{"formula": "ruarsite (RuAsS)", "case": "(100) facet", "xc": "r²SCAN+rVV10", "surface energy σ [J/m²]": 1.2}
{"formula": "(110)-oriented Ga1 Na1 Te2 surface", "sg": "I4/mcm", "xc": "DFT-r2SCAN", "surface energy σ [J/m²]": 0.2}
{"formula": "(001)-oriented Mo1 Ta1 surface", "sg": "Cmmm", "xc": "DFT-r2SCAN", "surface energy σ [J/m²]": 2.9}
{"formula": "(210)-oriented B1 Fe1 W1 surface", "sg": "Pnma", "xc": "DFT-r2SCAN", "surface energy σ [J/m²]": 3.1}
{"formula": "BaAuSn", "sg": "Imm2", "case": "(011) surface", "xc": "r²SCAN+rVV10", "surface energy σ [J/m²]": 0.6}
{"formula": "(011̄5)-oriented CuPt-ordered InGaSb₂ surface", "xc": "DFT-r2SCAN", "surface energy σ [J/m²]": 0.6}
{"formula": "(011)-oriented monoclinic LiErO₂ surface", "xc": "DFT-r2SCAN", "surface energy σ [J/m²]": 1.0}
{"formula": "TeI3Cl", "sg": "Pmn21", "case": "(111) surface", "xc": "r²SCAN+rVV10", "surface energy σ [J/m²]": 0.1}
{"formula": "(201̄)-oriented Bi2 O2 S3 Sr2 surface", "sg": "C2/m", "xc": "r²SCAN+rVV10", "surface energy σ [J/m²]": 0.5}
{"formula": "(010)-oriented Cs2 Te2 surface", "sg": "Pbam", "xc": "DFT-r2SCAN", "surface energy σ [J/m²]": 0.1}
{"formula": "(301)-oriented Ir4 Rb1 Sb12 surface", "sg": "Im3̄", "xc": "DFT-r2SCAN", "surface energy σ [J/m²]": 0.9}
{"formula": "Li2SiOS2", "sg": "Cmc21", "case": "(310) surface", "xc": "r²SCAN+rVV10", "surface energy σ [J/m²]": 0.4}